Relaxed structures from a DFT study of interstitial H near the interface of Al2O3 on In0.5Ga0.5As(110)

They can include metastable forms and reference structures, such as a clean host or a free molecule. Learned potentials proposed many of the starting structures, and made any amorphous part.

A periodic cell (Al60As54Ga30H5In24O90, charge -1), relaxed in HSE06:
263
Lattice="11.849 0 0 0 12.4576 0 0.4713 -0.3127 30.4117" pbc="T T T"
As 1.656 4.097 0.184
As 1.671 8.19 0.206
As 7.423 8.209 0.196
As 1.676 12.412 0.322
As 7.89 4.07 0.469
Ga 3.12 6.133 0.486
Ga 9.151 1.831 0.622
Ga 8.992 6.402 0.608
Ga 9.016 9.977 0.715
Ga 2.764 10.265 0.835
As 7.814 12.223 0.849
Ga 2.802 2.087 0.888
H 8.627 12.236 2.129
In 0.285 4.09 2.399
In 0.325 8.17 2.449
In 6.181 4.12 2.511
In 6.134 8.172 2.47
In 0.227 12.317 2.506
As 10.55 1.986 2.631
As 4.518 2.078 2.642
As 4.508 6.127 2.567
As 10.49 6.152 2.561
As 4.47 10.216 2.608
As 10.511 10.199 2.652
In 5.899 12.359 2.693
Ga 9.058 1.983 4.639
As 1.751 4.085 4.61
As 7.718 4.073 4.634
Ga 3.187 6.121 4.647
Ga 9.091 6.157 4.628
As 1.795 8.184 4.627
As 7.685 8.211 4.601
As 1.785 12.364 4.635
Ga 3.124 2.02 4.706
Ga 3.13 10.273 4.688
Ga 9.052 10.282 4.656
As 7.653 12.367 4.671
As 10.42 1.991 6.72
In 0.164 4.072 6.686
In 6.118 4.07 6.716
As 4.516 6.136 6.729
As 10.422 6.147 6.722
In 0.166 8.22 6.671
In 6.108 8.211 6.693
As 4.521 10.295 6.726
As 10.427 10.307 6.712
In 0.176 12.384 6.696
As 4.502 2.005 6.771
In 6.098 12.387 6.774
As 1.754 -0.068 8.788
As 7.692 -0.064 8.841
Ga 3.113 2.018 8.831
Ga 9.065 2.007 8.806
As 1.736 4.085 8.789
As 7.693 4.076 8.812
Ga 3.114 6.157 8.767
Ga 9.061 6.157 8.803
As 1.745 8.236 8.761
As 7.698 8.232 8.779
Ga 3.121 10.309 8.76
Ga 9.059 10.316 8.775
As 4.496 6.157 10.815
In 6.088 8.229 10.845
As 4.516 10.317 10.79
As 10.404 10.326 10.842
In 12.011 -0.055 10.87
In 6.07 -0.038 10.905
As 4.47 2.022 10.917
As 10.409 2.02 10.896
In 6.087 4.083 10.887
In 12.016 4.083 10.891
As 10.42 6.162 10.889
In 12.01 8.25 10.851
Ga 8.948 10.358 12.846
As 1.777 -0.083 12.937
Ga 3.139 6.174 12.869
As 7.642 8.235 12.948
As 1.781 8.259 12.901
Ga 3.181 10.327 12.851
As 7.616 -0.008 13.006
Ga 3.136 2.008 13.027
Ga 9.013 2.033 12.967
As 1.783 4.096 12.959
As 7.637 4.114 13.002
Ga 9.03 6.179 12.955
As 4.61 10.411 14.85
In 11.877 -0.1 14.885
In 11.97 8.342 14.934
As 10.29 10.304 14.862
As 10.473 2.056 14.983
In 12.049 4.116 15.037
As 4.409 6.177 14.977
As 10.448 6.193 15.003
In 6.022 8.232 15.027
In 6.028 4.097 15.105
As 4.47 2.021 15.166
In 6.248 0.018 15.288
Ga 2.633 6.482 16.685
Ga 3.071 10.363 16.726
As 1.65 -0.051 16.92
Ga 8.909 10.29 16.911
Ga 2.814 2.083 17.046
As 7.912 3.855 16.971
Ga 8.992 6.057 16.998
As 1.425 8.54 17.126
As 7.554 8.101 17.168
Ga 9.605 1.771 17.31
As 1.49 4.302 17.313
As 7.801 0 17.421
H 4.048 10.51 17.968
H 7.1 4.023 18.239
O 3.572 6.654 18.34
O 10.284 10.019 18.295
O 10.826 2.853 18.43
O 9.915 5.579 18.837
O 3.372 1.488 18.939
O 10.469 0.527 18.987
Al 11.29 4.48 19.085
O 4.934 4.091 19.16
Al 10.928 11.374 19.218
Al 2.075 0.167 19.3
Al 3.748 5.306 19.428
Al 3.809 7.865 19.59
Al 6.979 8.468 19.626
O 5.112 9.042 19.569
Al 9.675 9.145 19.731
O 7.978 9.903 19.689
O 0.739 11.212 19.727
Al 11.161 1.856 19.945
O 8.697 7.699 19.858
Al 3.985 2.718 20.041
O 6.203 11.615 20.081
O 2.71 4.11 20.229
Al 8.928 6.066 20.227
O 3.146 11.286 20.22
O 1.093 1.381 20.298
O 2.23 8.377 20.329
Al 4.806 10.636 20.31
O 5.891 2.317 20.408
Al 6.19 4.03 20.416
O 0.633 5.729 20.377
O 7.286 5.406 20.538
Al 1.828 10.121 20.514
O 4.453 6.527 20.555
O 10.853 3.636 20.704
O 11.227 8.582 20.655
Al 6.25 0.707 20.814
O 10.011 10.773 20.759
Al 8.02 11.222 20.774
Al 0.711 7.419 20.891
O 7.997 0.549 21.083
O 6.627 7.962 21.4
Al 1.569 4.643 21.473
O 10.661 1.188 21.64
Al 5.875 6.331 21.631
Al 1.824 1.847 21.828
O 3.51 2.247 21.754
O 9.751 5.99 21.829
O 5.364 4.507 21.916
Al 11.143 9.984 21.975
O 5.155 0.466 22.118
O 1.161 9.985 22.136
O 4.931 10.223 22.07
Al 9.01 1.42 22.18
Al 10.109 4.259 22.188
O 7.697 10.496 22.403
O 1.018 3.244 22.48
O 8.696 3.142 22.551
Al 6.379 9.28 22.557
O 2.541 5.45 22.693
O 0.489 7.094 22.684
Al 11.479 0.458 23.037
Al 10.547 7.19 23.014
O 1.42 0.63 23.063
Al 4.75 2 23.112
O 5.153 6.551 23.214
O 10.387 8.931 23.192
Al 4.679 11.624 23.243
Al 4.212 5.027 23.326
O 11.043 11.288 23.261
O 11.016 4.47 23.649
O 8.808 0.505 23.65
Al 1.961 9.693 23.697
O 2.829 8.174 23.795
Al 1.874 6.631 23.899
Al 7.891 11.453 23.931
O 6.379 1.985 23.958
Al 7.617 3.245 24.085
O 3.274 10.809 24.121
O 4.006 0.771 24.237
Al 12.064 3.065 24.239
O 4.264 3.463 24.171
O 6.01 8.738 24.171
O 6.187 11.695 24.176
O 11.023 1.576 24.296
Al 4.47 7.658 24.396
Al 2.285 0.924 24.639
O 7.108 4.766 24.594
O 10.006 6.721 24.598
Al 10.707 10.109 24.602
O 3.467 6.055 24.878
O 0.695 9.755 24.884
O 8.974 10.629 24.987
O 1.712 2.478 25.095
Al 9.411 1.198 25.221
H 8.349 8.455 25.227
Al 5.947 0.609 25.337
Al 11.052 5.394 25.256
O 8.763 2.845 25.374
O 0.812 6.373 25.355
O 11.718 3.836 25.827
Al 6.671 8.387 25.838
Al 4.411 3.31 25.943
Al 3.306 11.102 25.901
O 2.059 -0.114 26.021
O 7.676 0.434 25.972
Al 9.077 7.146 26.129
O 4.863 7.977 26.149
Al 6.895 5.128 26.262
O 4.912 11.551 26.317
O 7.333 6.798 26.411
O 10.767 10.129 26.397
O 5.178 1.823 26.475
O 5.211 4.815 26.566
Al 3.696 5.669 26.585
O 2.545 9.729 26.739
Al 0.659 9.869 26.748
Al 8.951 10.004 26.739
Al 1.3 3.439 26.777
O 2.959 4.03 26.752
O 10.057 5.726 26.758
O 10.052 1.325 26.859
O 7.09 9.8 26.856
Al 1.132 6.721 27.121
Al 8.935 2.938 27.17
O 2.864 6.968 27.432
O 9.371 8.333 27.434
Al 3.731 8.566 27.434
O 7.609 4.122 27.533
O 12.174 8.213 27.591
Al 5.748 10.686 27.638
Al 7.93 0.231 27.723
O 0.915 1.925 27.744
Al 1.753 0.297 27.806
O 0.716 5.152 27.812
O 0.512 11.404 27.91
O 9.085 11.37 27.964
Al 4.981 1.1 28.168
Al 11.071 1.823 28.195
Al 10.85 5.143 28.234
O 6.297 -0.22 28.335
O 3.385 0.506 28.269
O 8.07 1.849 28.345
O 10.328 3.45 28.288
O 4.71 9.56 28.425
Al 10.672 8.186 28.621
Al 10.737 11.408 28.737
Al 6.987 3.139 28.966
O 5.441 2.44 29.157
O 10.573 6.506 29.35
O 10.726 0.655 29.463
O 10.648 9.761 29.511
H 4.639 5.821 29.698

A periodic cell (Al60As54Ga30H5In24O90, charge -1), relaxed in HSE06:
263
Lattice="11.849 0 0 0 12.4576 0 0.4713 -0.3127 30.4117" pbc="T T T"
As 1.631 4.112 0.213
As 1.666 8.179 0.227
As 7.397 8.211 0.196
As 1.644 12.401 0.344
Ga 9.162 1.849 0.633
As 7.875 4.064 0.574
Ga 3.115 6.124 0.582
Ga 8.962 6.409 0.624
Ga 8.977 9.996 0.707
As 7.797 12.246 0.845
Ga 2.758 2.084 0.897
Ga 2.738 10.261 0.864
H 8.607 12.252 2.127
In 0.266 4.09 2.426
In 0.314 8.172 2.462
In 6.096 8.164 2.485
In 0.213 12.308 2.533
In 6.143 4.114 2.596
As 10.474 6.158 2.567
As 4.453 10.22 2.625
As 10.486 10.196 2.641
As 10.54 1.98 2.655
As 4.481 2.073 2.652
As 4.479 6.123 2.665
In 5.88 12.366 2.708
As 1.73 4.083 4.637
Ga 9.072 6.155 4.642
As 7.664 8.206 4.605
Ga 3.1 2.014 4.724
Ga 9.043 1.974 4.665
As 7.708 4.066 4.685
Ga 3.163 6.122 4.726
As 1.773 8.184 4.651
Ga 3.116 10.268 4.712
Ga 9.033 10.275 4.657
As 1.767 12.355 4.66
As 7.635 12.362 4.682
As 10.402 1.978 6.748
In 0.141 4.062 6.709
As 10.405 6.142 6.736
In 0.146 8.216 6.695
In 6.094 8.203 6.708
As 4.507 10.286 6.746
As 10.404 10.3 6.717
In 0.158 12.372 6.72
As 4.484 1.995 6.783
In 6.101 4.059 6.76
As 4.503 6.128 6.786
In 6.082 12.378 6.79
As 1.739 -0.081 8.806
Ga 3.096 2.006 8.844
Ga 9.05 1.993 8.842
As 1.719 4.072 8.807
As 7.683 4.064 8.845
Ga 3.095 6.145 8.812
Ga 9.046 6.146 8.821
As 1.729 8.225 8.782
As 7.682 8.22 8.792
Ga 3.107 10.297 8.783
Ga 9.041 10.305 8.785
As 7.675 -0.076 8.857
As 4.482 6.14 10.85
As 4.501 10.303 10.811
As 10.389 10.311 10.848
In 6.056 -0.054 10.923
In 11.997 -0.07 10.888
As 4.458 2.006 10.923
As 10.392 2.002 10.936
In 6.074 4.066 10.917
In 11.998 4.065 10.906
As 10.408 6.148 10.903
In 6.071 8.213 10.859
In 11.995 8.236 10.871
Ga 3.126 6.154 12.902
As 1.771 8.24 12.916
Ga 3.169 10.31 12.877
Ga 8.932 10.337 12.85
As 1.762 -0.099 12.951
As 7.602 -0.029 13.024
Ga 3.126 1.988 13.031
Ga 8.995 2.014 13.018
As 1.771 4.074 12.965
As 7.625 4.097 13.027
Ga 9.015 6.159 12.969
As 7.628 8.214 12.955
In 11.854 -0.117 14.894
In 11.956 8.313 14.943
As 10.28 10.279 14.856
As 4.607 10.383 14.871
In 12.023 4.088 15.027
As 4.393 6.152 15.009
As 10.432 6.167 15.013
In 6.013 8.2 15.038
As 10.445 2.034 15.056
In 6.031 4.09 15.141
As 4.476 2.009 15.153
In 6.237 -0.002 15.307
Ga 2.615 6.45 16.718
Ga 3.049 10.319 16.73
As 1.657 -0.08 16.894
Ga 8.897 10.259 16.899
Ga 2.822 2.05 17.015
As 7.897 3.821 17.017
Ga 8.99 6.013 17.02
As 1.4 8.506 17.133
As 7.556 8.066 17.165
As 1.477 4.257 17.286
As 7.794 -0.037 17.435
Ga 9.624 1.717 17.419
H 3.999 10.467 17.994
H 7.051 4.05 18.255
O 10.288 9.988 18.266
O 3.521 6.618 18.382
O 10.715 2.893 18.639
O 10.592 0.511 18.883
O 3.386 1.47 18.865
O 9.93 5.543 18.877
Al 11.396 4.541 19.083
O 4.86 4.102 19.172
Al 10.964 11.336 19.169
Al 2.122 0.145 19.268
Al 3.649 5.29 19.518
Al 3.797 7.858 19.595
Al 6.981 8.434 19.617
O 5.118 9.019 19.56
Al 9.679 9.124 19.707
O 7.982 9.872 19.674
O 0.77 11.194 19.688
Al 11.271 1.79 19.946
O 8.702 7.677 19.851
Al 3.953 2.692 20.005
O 6.206 11.595 20.054
O 0.776 5.87 20.219
Al 8.894 6.038 20.229
O 3.176 11.311 20.247
O 1.158 1.326 20.298
O 5.879 2.294 20.345
O 2.636 4.033 20.263
O 2.256 8.445 20.342
Al 4.821 10.613 20.305
Al 6.167 4.009 20.389
O 7.222 5.426 20.508
Al 1.849 10.162 20.545
O 4.388 6.534 20.601
O 11.23 8.619 20.636
O 10.017 10.794 20.713
Al 8.03 11.211 20.73
Al 6.286 0.699 20.765
O 11.427 3.82 20.805
Al 0.739 7.479 20.851
O 8.032 0.52 21.02
Al 1.349 4.558 21.405
O 6.621 7.934 21.39
O 10.723 1.14 21.591
Al 5.852 6.299 21.617
O 3.528 2.087 21.671
O 9.789 5.986 21.787
Al 1.844 1.77 21.855
O 5.281 4.476 21.862
O 8.907 3.149 22.036
Al 11.12 10.009 21.951
O 5.278 0.44 22.137
Al 9.039 1.449 22.083
Al 10.224 4.257 22.11
O 1.133 10.032 22.148
O 4.952 10.2 22.072
O 7.712 10.503 22.367
Al 6.417 9.264 22.531
O 1.127 3.146 22.61
O 0.457 7.116 22.636
O 2.412 5.413 22.661
Al 4.739 1.951 23.042
Al 10.532 7.189 22.962
Al 11.432 0.477 23.079
O 1.383 0.573 23.11
Al 4.088 4.99 23.223
O 5.114 6.487 23.207
O 10.371 8.927 23.157
Al 4.706 11.599 23.238
O 10.959 11.301 23.276
H 7.518 4.775 23.529
O 8.795 0.558 23.621
O 11.07 4.495 23.622
O 2.79 8.148 23.729
Al 1.936 9.683 23.697
Al 1.818 6.626 23.84
Al 7.915 11.455 23.894
O 6.29 2.047 24.037
O 4.103 3.397 24.008
O 6.113 8.656 24.13
O 3.281 10.759 24.128
O 3.997 0.71 24.18
Al 12.13 3.067 24.239
O 6.21 11.669 24.193
O 10.961 1.672 24.278
Al 4.409 7.618 24.353
Al 7.144 3.554 24.459
Al 2.297 0.887 24.64
O 9.964 6.748 24.578
Al 10.671 10.086 24.573
O 3.482 6.046 24.926
O 0.656 9.738 24.882
O 8.832 10.36 24.916
Al 9.284 1.428 25.17
O 1.757 2.43 25.158
Al 11.092 5.387 25.203
Al 5.923 0.594 25.328
O 0.759 6.444 25.3
O 8.567 3.078 25.442
O 5.985 4.282 25.635
Al 4.508 3.267 25.737
O 11.849 3.89 25.81
O 7.684 0.487 25.933
Al 6.447 8.472 25.859
Al 3.303 11.081 25.901
O 2.062 -0.129 26.03
O 4.697 8.26 26.029
O 7.372 6.904 26.101
Al 9.138 7.002 26.133
O 4.907 11.538 26.309
O 10.723 10.302 26.357
O 5.096 1.766 26.454
Al 1.452 3.427 26.726
O 3.177 4.041 26.712
O 10.09 5.653 26.733
Al 3.69 5.771 26.707
Al 0.614 9.96 26.739
Al 8.928 10.106 26.726
O 9.973 1.521 26.809
O 2.474 9.807 26.805
O 7.079 9.79 26.85
Al 6.581 5.429 26.853
Al 1.069 6.819 27.052
Al 8.875 3.133 27.24
O 9.348 8.358 27.232
O 2.742 7.104 27.38
O 5.153 5.975 27.532
O 12.074 8.291 27.53
Al 3.662 8.629 27.465
Al 7.908 0.353 27.693
O 0.925 1.968 27.734
Al 5.735 10.728 27.654
Al 1.745 0.323 27.802
O 7.617 4.374 27.802
O 0.771 5.239 27.789
O 0.468 11.472 27.922
O 9.038 11.466 27.933
Al 11.058 1.907 28.135
Al 4.942 1.152 28.163
Al 10.929 5.177 28.249
O 6.291 -0.161 28.305
O 3.364 0.518 28.31
O 7.988 1.978 28.308
O 10.329 3.527 28.337
O 4.71 9.588 28.431
Al 10.594 8.233 28.553
Al 10.691 11.481 28.723
Al 6.944 3.207 29.093
O 5.401 2.486 29.162
O 10.521 6.566 29.282
O 10.676 0.736 29.408
O 10.541 9.801 29.432
H 4.724 5.787 29.923
